perovskite-type KTaO<sub>3</sub>, epitaxial (001) film, in-plane biaxial strain of +1%, orthorhombic Amm2, pseudocubic a ≤ b by LDA (remark: not checked against measurements) → mean polar displacement of Ta along a 0.037 Å, mean polar displacement of Ta along b 0.037 Å, mean polar displacement of Ta along c 0.000 Å